Simulation summary

According to r2SCAN+rVV10, a Sb-for-Ag substitution in silver thioaluminate (No. 156) (1 in 9) has a total spin magnetic moment of the cell of 2 μB and a largest local spin magnetic moment μ<sub>spin</sub> of 0.396 μB. According to r2SCAN meta-GGA, a neutral vacancy on the Ni sublattice (site 2 of 2) in ScNi<sub>2</sub>AsO<sub>6</sub> (No. 146) (40-atom cell) has a total spin magnetic moment of the cell of 0.001 μB and a largest local spin magnetic moment μ<sub>spin</sub> of 1.607 μB. According to OFR2, a W-for-Re substitution in nickel(II) perrhenate (No. 164) (1 in 6) has a total spin magnetic moment of the cell of 7 μB and a largest local spin magnetic moment μ<sub>spin</sub> of 1.726 μB. At the AK13 level, a Sb-for-S substitution (next to 2 Cd and 2 Mg) in ordered Mg<sub>0.4</sub>Cd<sub>0.2</sub>Zn<sub>0.4</sub>S (No. 119) (1 in 25) shows a total spin magnetic moment of the cell of 0.998 μB and a largest local spin magnetic moment μ<sub>spin</sub> of 0.292 μB. At the Hartree-Fock level, an Ag-for-Cd substitution in ordered Mg<sub>0.5</sub>Cd<sub>0.25</sub>Zn<sub>0.25</sub>S (No. 121) (1 in 5) shows a total spin magnetic moment of the cell of 1 μB and a largest local spin magnetic moment μ<sub>spin</sub> of 0.605 μB. At the DFT (PBEsol) level, a neutral As vacancy (site 2 of 3) in InGa7P2As6 (Cmm2) (32-atom cell) (remark: doubtful) shows a total spin magnetic moment of the cell of 0.392 μB and a largest local spin magnetic moment μ<sub>spin</sub> of 0.036 μB. At the AM05 level, a neutral Pb antisite on the Co site in PbCo<sub>2</sub>F<sub>6</sub> (No. 162) (27-atom cell) shows a total spin magnetic moment of the cell of 15 μB and a largest local spin magnetic moment μ<sub>spin</sub> of 2.635 μB. According to HSE06 hybrid DFT, Si substituting for N (site 2 of 6) in In2GaAl3N6 (Pm) (16.7% Si) (remark: doubtful) has a total spin magnetic moment of the cell of 0.500 μB and a largest local spin magnetic moment μ<sub>spin</sub> of 0.203 μB. At the PBEsol+SOC level, a neutral vacancy on the Al sublattice (site 2 of 2) in In<sub>3</sub>GaAl<sub>2</sub>P<sub>6</sub> (No. 6) (24-atom cell) (remark: doubtful: the moment doesn't fit the electron count, so bands are partly filled on this k-mesh) shows a total spin magnetic moment of the cell of 1.203 μB, a largest local spin magnetic moment μ<sub>spin</sub> of 0.246 μB and a largest orbital moment magnitude on any atom of 0.001 μB. At the r2SCAN+rVV10 level, Sb substituting for P in BaFe2P2O8 (R-3) (1 in 8) shows a total spin magnetic moment of the cell of 32 μB and a largest local spin magnetic moment μ<sub>spin</sub> of 3.596 μB. According to MS1, a Cu-for-Zn substitution in NaZnSeH (No. 166) (1 in 8) has a total spin magnetic moment of the cell of 0.999 μB and a largest local spin magnetic moment μ<sub>spin</sub> of 0.426 μB. According to r2SCAN+D3(BJ), an Ag-for-Si substitution in β-YPS (1 in 6) has a total spin magnetic moment of the cell of 1 μB and a largest local spin magnetic moment μ<sub>spin</sub> of 0.322 μB. According to DFT (PBEsol), a Ru-for-Fe substitution in Fe<sub>2</sub>PtNi (No. 139) (1 in 16) (remark: doubtful) has a total spin magnetic moment of the cell of 48.88 μB. At the r2SCAN+D3(BJ) level, a neutral vacancy on the Ti sublattice in TiRuO<sub>3</sub> (No. 148) (40-atom cell) shows a total spin magnetic moment of the cell of 2 μB and a largest local spin magnetic moment μ<sub>spin</sub> of 0.733 μB. At the r2SCAN meta-GGA level, a neutral vacancy on the Ga sublattice in Ga<sub>2</sub>TaSbO<sub>8</sub> (No. 65) (24-atom cell) shows a total spin magnetic moment of the cell of 3 μB and a largest local spin magnetic moment μ<sub>spin</sub> of 0.801 μB. At the rVV10 level, a neutral Mo interstitial in W2Mo2STe7 (P1) (24-atom cell) (remark: doubtful: it relaxed to a cell whose proportions differ from the given one's by over 8%) shows a total spin magnetic moment of the cell of 0.889 μB and a largest local spin magnetic moment μ<sub>spin</sub> of 0.474 μB. According to r2SCAN meta-GGA, a B-for-Zn substitution (site 2 of 2) in CdZn<sub>2</sub>Te<sub>3</sub> (No. 20) (1 in 8) (remark: doubtful) has a total spin magnetic moment of the cell of 0.111 μB and a largest local spin magnetic moment μ<sub>spin</sub> of 0.031 μB. At the r2SCAN+D3(BJ) level, a neutral vacancy on the Zn sublattice in K<sub>2</sub>ZnTe<sub>2</sub> (No. 15) (30-atom cell) shows a total spin magnetic moment of the cell of 2 μB and a largest local spin magnetic moment μ<sub>spin</sub> of 0.288 μB. According to MS-B86bl, a Mn-for-Cu substitution in Ru<sub>2</sub>NiCu (No. 123) (1 in 9) (remark: doubtful) has a total spin magnetic moment of the cell of 0.753 μB. According to DFT (PBEsol), a Pb-for-Na substitution in CsNa<sub>2</sub>TaS<sub>4</sub> (No. 121) (1 in 8) has a total spin magnetic moment of the cell of 1 μB and a largest local spin magnetic moment μ<sub>spin</sub> of 0.242 μB. According to OFR2, a neutral vacancy on the Cd sublattice (site 1 of 4) in Cd<sub>2</sub>ZnS<sub>2</sub>Te (No. 156) (36-atom cell) (remark: doubtful) has a total spin magnetic moment of the cell of 0.277 μB and a largest local spin magnetic moment μ<sub>spin</sub> of 0.035 μB. At the r2SCAN meta-GGA level, a Sb-for-Se substitution (site 1 of 2) in MgGaAlSe<sub>2</sub>Te<sub>2</sub> (No. 1) (1 in 10) shows a total spin magnetic moment of the cell of 1 μB and a largest local spin magnetic moment μ<sub>spin</sub> of 0.340 μB. At the DFT (PBEsol) level, Bi substituting for Pb in CsPbBr3 (R-3c) (1 in 6) (remark: doubtful) shows a total spin magnetic moment of the cell of 0.333 μB and a largest local spin magnetic moment μ<sub>spin</sub> of 0.091 μB. According to r2SCAN meta-GGA, a neutral In vacancy in Sc2InAlN4 (P4/mmm) (32-atom cell) (remark: doubtful: the moment doesn't fit the electron count, so bands are partly filled on this k-mesh) has a total spin magnetic moment of the cell of 0.647 μB and a largest local spin magnetic moment μ<sub>spin</sub> of 0.100 μB.